Computed values

Crystal; Symmetry; System; Theory; Remark; Fermi surface area summed over both spins [Å⁻²]; Mean Fermi velocity [×10⁵ m/s]; Density of states at the Fermi level [states/(eV atom)]
Al2NiSc; Cmcm; -; LAK; not checked against measurements; 19.2; 5.57; 0.385
delta-TaN; Fm-3m; -; PBEsol; "not checked against measurements; the lattice has imaginary phonons at 295 K in one or more functionals"; 66.7; 11.3; 0.391
B2 ScCu; #221; -; PBEsol; not checked against measurements; 32.1; 5.35; 0.628
Heusler Pd2ScAl; #225; -; RPBE; "not checked against measurements; the lattice has imaginary phonons at 295 K in one or more functionals"; 31.1; 6.43; 0.516
tetragonal Hf2Pd2In; #127; -; LAK; "not checked against measurements; the lattice has imaginary phonons at 295 K in one or more functionals"; 18.7; 5.47; 0.467
cubic Pt7Cu; #225; -; TASK; not checked against measurements; 60.6; 5.77; 1.20
tetragonal Pt5AgSi; #123; -; HSE06; not checked against measurements; 34.8; 7.66; 0.540
D022 TaPd3; I4/mmm; -; LAK; not checked against measurements; 20.6; 6.46; 0.327
cubic Li2RhAl; #216; -; TASK; not checked against measurements; 31.3; 9.62; 0.274
6R-CaSi2; R-3m; -; RPBE; not checked against measurements; 6.73; 6.22; 0.162
CsCl-type ScPd; -; -; PBEsol; not checked against measurements; 40.2; 6.85; 0.673
tetragonal Zr2Al; #140; -; r²SCAN; not checked against measurements; 23.8; 3.74; 0.918
cubic LiRhGa2; #225; -; r²SCAN with spin–orbit coupling; not checked against measurements; 37.0; 9.49; 0.342
orthorhombic tantalum monoboride; #63; -; RPBE; not checked against measurements; 20.9; 7.32; 0.217
LiB; P63/mmc; -; TASK; "not checked against measurements; the lattice has imaginary phonons at 295 K in one or more functionals"; 17.8; 9.42; 0.158
hexagonal tungsten monocarbide; -; -; LAK; not checked against measurements; 8.38; 5.84; 0.109
rocksalt lutetium monosulfide; -; -; PBEsol; not checked against measurements; 33.6; 10.3; 0.410
LuOs2; P63/mmc; -; r²SCAN; not checked against measurements; 28.9; 3.52; 1.01
NiAs-type CuSn; P63/mmc; -; RPBE; not checked against measurements; 32.9; 11.9; 0.354
orthorhombic Ca2MgPd2; #71; -; r²SCAN; not checked against measurements; 21.3; 7.72; 0.413
Os; P63/mmc; -; PBEsol; not checked against measurements; 55.4; 8.28; 0.588
cubic Ru2NbAl; #225; -; LAK; "not checked against measurements; it has a gap in HSE06, so may be no metal"; 0.670; 3.23; 0.0201
Heusler ScNi2In; -; -; PBEsol; not checked against measurements; 33.7; 5.25; 0.601
hexagonal NbRh3; #194; -; LAK; not checked against measurements; 33.3; 5.51; 0.590
hexagonal LaRh3Si2; #191; -; TASK; "not checked against measurements; the lattice has imaginary phonons at 295 K in one or more functionals"; 17.1; 8.79; 0.217
orthorhombic palladium monosilicide; -; -; RPBE; not checked against measurements; 21.8; 7.68; 0.280
theta-copper dialuminide; #140; -; LAK; not checked against measurements; 38.4; 12.1; 0.309
rhombohedral LaNi2Si; #166; -; r²SCAN with spin–orbit coupling; not checked against measurements; 25.9; 5.89; 0.546
hexagonal LuIr3B2; #191; -; RPBE; "not checked against measurements; the lattice has imaginary phonons at 295 K in one or more functionals"; 20.0; 5.96; 0.322
orthorhombic YNi4Si; #65; a < b setting; PBEsol; not checked against measurements; 28.2; 4.33; 0.607
half-Heusler MgNiSb; -; -; r²SCAN with spin–orbit coupling; not checked against measurements; 28.5; 7.26; 0.473
bcc elemental magnesium; -; -; PBEsol; "not checked against measurements; the lattice has imaginary phonons at 295 K in one or more functionals"; 36.5; 12.5; 0.422